[mBJ] InAlSi2Te6 (space group #149) (remark: doubtful): direction-averaged hole mass mh (harmonic mean) = 0.637 m0